Calculated properties

| formula | system | theory | remark | hop distance over the barrier [Å] | largest net host-atom displacement for the hop across the barrier [Å] | ETS − E(shallower site) for that single hop at coarser settings [eV] | ΔE‡ for that one hop from the deeper to the shallower site (coarser settings) [eV] |
|---|---|---|---|---|---|---|---|
| amorphous GeSe2 | one Xe atom, at one cell's bottleneck, centred 2.5 Å from the nearest atom of the undisturbed glass, closest contact Xe to Se 3.16 Å | r2SCAN+rVV10 | a learned potential made the glass; the top is approximate, as no saddle converged | 5.7 | 1.3 | 0.47 | 1.55 |